First-principles data

When Eu1 Li1 S2 [R-3m, rhombohedral] is calculated with DFT-r2SCAN, the largest atomic moment is 6.31 μB, the magnetisation is 0.82 T, the size of the spin polarisation at Fermi level is 100 % and the lead of parallel spins over the best other order is 8 meV per magnetic atom.

When Mn2V3O8 [R-3] is calculated with DFT-r2SCAN, the density is 4.43 g/cm³, the energy above competing phases is 87 meV/atom and the cohesive energy is 5.70 eV/atom.

We ran r2SCAN+rVV10 on As1 F5 [I4/m, tetragonal] and found that its energy of formation is -2.22 eV per atom.

When NaCrVO4 [Imma] is calculated with DFT-r2SCAN, the theoretical band gap is 0.21 eV.

When Na2 O2 Zn1 [P21/c, monoclinic] is calculated with DFT-r2SCAN, the energy of formation is -1.52 eV per atom. In experiments on Na2 O2 Zn1 (phase not stated), the formation enthalpy is -1.63 eV/atom (298 K).

We ran DFT-HSE06 on Cs3AuSe [P4/nmm] and found that its theoretical least direct gap is 2.11 eV.

We ran DFT-PBE on BaMgAu [Pnma] and found that its energy of formation is -0.56 eV per atom.

When F2 Li1 O2 V1 [P2/c, monoclinic] is calculated with r2SCAN+U, the theoretical least direct gap is 3.66 eV.

When Cu1 P3 Si4 [Pmm2, orthorhombic] is calculated with DFT-r2SCAN, the energy above competing phases is 18 meV/atom.

We ran DFT-HSE06 on Ba2 Cl2 Hf2 O5 [I4/mmm, tetragonal] and found that its theoretical least direct gap is 5.77 eV.

When epsilon-FeO(OH) [Pmn21] is calculated with r2SCAN+rVV10, the largest atomic moment is 3.76 μB and the lead of parallel spins over the best other order is -293 meV per magnetic atom. As measured, FeO(OH) (goethite, Pnma) has an ordered moment of 3.8 μB (for Fe).

We ran DFT-r2SCAN on C1 Fe2 Gd2 Si1 [Immm, orthorhombic] and found that its energy of formation is -0.35 eV per atom.

We ran DD-r2SCANH with spin-orbit coupling on S2 Sr3 Te1 [P-3m1, trigonal] and found that its theoretical band gap is 2.57 eV.

When Br2 V1 [P-3m1, trigonal] is calculated with r2SCAN+U+rVV10, the spin polarisation of a current along its best direction is 0.0 %, the largest altermagnetic splitting is 0.00 eV and the mean altermagnetic splitting is 0.000 eV.

We ran DFT-r2SCAN on Li3 P1 S4 [Pmn21, orthorhombic] and found that its shear modulus is 14.7 GPa and its Young's modulus is 38 GPa. In experiments on Li3 P1 S4 (amorphous), the Young's modulus is 23 GPa (75Li2S-25P2S5 glass, approximate, ultrasonic velocities).

We ran DFT-r2SCAN on La1 O1 Se1 Tl1 [P21/m, monoclinic] and found that its theoretical least direct gap is 1.80 eV.

When As1 Cl4 Hg4 [C2/m, monoclinic] is calculated with DFT-HSE06, the theoretical band gap is 0.95 eV.

We ran DFT-r2SCAN on In1 Lu1 Ni4 Si1 [F-43m, cubic] and found that its net moment is 0.00 μB per atom.

When VWB [Cmcm] is calculated with DFT-PBE, the net moment is 0.00 μB per atom.

We ran DFT-r2SCAN on Ag1 O4 P1 Rb1 [Pccm, orthorhombic] and found that its density is 3.72 g/cm³ and its cohesive energy is 4.39 eV/atom.

When Bi3 Cs1 Pt3 [P-3m1, trigonal] is calculated with r2SCAN+rVV10, the shear modulus is 19.8 GPa and the Young's modulus is 49.2 GPa.

When five-layered modulated Ni2MnGa martensite [C2/m, monoclinic] is calculated with DFT-r2SCAN, the density is 8.40 g/cm³, the energy above competing phases is -36 meV/atom, the cohesive energy is 4.23 eV/atom and the states at Fermi level is 0.33 per eV per atom. In experiments on Ni2MnGa (cubic austenite, Fm-3m), the density is 8.1 g/cm³ (single crystal, composition close to stoichiometric).

When Cd1 Cl1 In1 S2 [Pmmn, orthorhombic] (nonmagnetic calculation) is calculated with rev-vdW-DF2, the energy of formation is -0.75 eV per atom.

When Ca1 Cl1 N1 Sr1 [R-3m, rhombohedral] is calculated with r2SCAN+rVV10, the energy of formation is -1.80 eV per atom.